DFT results

the reaction MoOBr3* → MoBr3* + O* on Mo/Si-terminated tetragonal MoSi2(110); optB88-vdW//rev-vdW-DF2 (remark: this method puts whole depositions too far uphill); reaction energy with each species adsorbed separately 0.32 eV